Hf4TaW3Si4 in I-42m / GGA-PBEsol (remark: doubtful: the cell and its end members may not have kept one structure) / energy of mixing from HfTaSi and HfWSi in the P4/nmm structure -14.95 meV/atom